Simulation summary

Al5AsSb4 in R3m, rhombohedral by SCAN -> calculated electronic band gap 0.70 eV
KLiRbIrH6 in F-43m by DFT-HSE06 -> calculated electronic band gap 4.89 eV
Ga3Al3TeSe2S3 in P31m, trigonal by HSE06+D3(BJ) -> calculated electronic band gap 1.80 eV
Sc5Ga3N8 in P4mm, tetragonal, on the lattice of Sc5Al3N8 by DFT-PBEsol -> calculated electronic band gap 0.23 eV
K2NbSbO6 in Fm-3m, cubic, on the lattice of K2NbBiO6 by DFT-r2SCAN -> calculated electronic band gap 2.03 eV
Pd3Cu5 in Cmmm, orthorhombic, +2.4% uniaxial strain along [001], other dimensions held by DFT (LDA) -> calculated electronic band gap 0.00 eV
SrPdH2 in R-3m by DFT-HSE06 -> calculated electronic band gap 1.43 eV
TaW in Cmm2 by DFT-r2SCAN -> calculated electronic band gap 0.00 eV
CaPd3B in P4mm by DFT-HSE06 -> calculated electronic band gap 0.00 eV
Ba2H2O2ClBr in P3m1, trigonal by SCAN0 -> calculated electronic band gap 6.88 eV
NaAgF2 in P21/m, monoclinic, +1% uniaxial strain along [100] by DFT-HSE06 -> calculated electronic band gap 2.67 eV
Ti2VSi2 in P4/mbm, tetragonal by HISS -> calculated electronic band gap 0.00 eV